Simulation summary

The (110) surface of Sc2RuCo (Fm-3m) (11.0 Å film) was studied in r²SCAN, where its surface energy equals 2.1 J/m². Ir2LaB2C (100) (I4/mmm, no. 139) (7.7 Å film) was studied in r²SCAN, where its surface energy equals 2.1 J/m². Within PET-OMat-S (machine-learned potential), the (010) surface of SnBiSe3 (P21/m) (4.0 Å film) is found to have a surface energy of 0.2 J/m². Within GGA-PBEsol, Rh3TiSc2 (101) (P4/mmm, no. 123) (11.9 Å film) is found to have a surface energy of 2.2 J/m². Within r2SCAN+SOC, Ga2GeBi (110) (I-42d, no. 122) (4.2 Å film) (remark: doubtful: it includes the strain energy of another functional's geometry) is found to have a surface energy of 0.5 J/m². fcc ruthenium monohydride (001) (11.9 Å film) was studied in SevenNet-0 (machine-learned potential), where its surface energy equals -0.8 J/m². Within r²SCAN, FeTi4 (100) (I4/m, no. 87) (10.6 Å film) is found to have a surface energy of 2.4 J/m². Within LDA, Ni8Te (001) (I4/mmm, no. 139) (7.2 Å film) (remark: doubtful: it includes the strain energy of another functional's geometry) is found to have a surface energy of 2.5 J/m². Within HSE, the (110) surface of ScZrRuFe (F-43m) (8.9 Å film) (remark: doubtful: it includes the strain energy of another functional's geometry) is found to have a surface energy of 1.4 J/m². The (100) surface of hashemite (barium chromate) (13.5 Å film) was studied in CHGNet 0.3.0 (machine-learned potential), where its surface energy equals 0.3 J/m². The (010) surface of Cd2HgS2Se (Imm2) (4.2 Å film) was studied in mBEEF (remark: doubtful: it includes the strain energy of another functional's geometry), where its surface energy equals 0.2 J/m². Zn2Lu (110) (Imma, no. 74) (9.1 Å film) was studied in GGA-PBEsol, where its surface energy equals 1.6 J/m². Within SevenNet-0 (machine-learned potential), the (010) surface of Cs2OsO2F4 (C2/m) (6.3 Å film) is found to have a surface energy of 0.3 J/m². PdNb3 (010) (Cmmm, no. 65) (6.6 Å film) was studied in r²SCAN, where its surface energy equals 2.3 J/m². Within GGA-PBEsol, Ag2PdY3 (11-20) (P-3m1, no. 164) (10.0 Å film) is found to have a surface energy of 1.1 J/m². Within PET-OMAD-S (machine-learned potential), AlInAsSb (110) (Pmn2_1, no. 31) (11.2 Å film) is found to have a surface energy of 0.5 J/m².